Computed values

compound & system & theory & mean-field Néel temperature by linear response [K] & Curie-Weiss temperature by linear response [K] & magnon bandwidth by linear response [meV] & magnon speed by linear response [km/s] \\
\hline
β-sodium ferrite & transition: Néel & r²SCAN+U linear response & 1097 & -1054 & 121 & 36.3 \\